1. SrCaAg₂As₂ [P-3m1], neutral antisite Ag on the As sublattice (AgAs), 24-atom cell: LMBJ theoretical gap between filled and empty levels 0.000 eV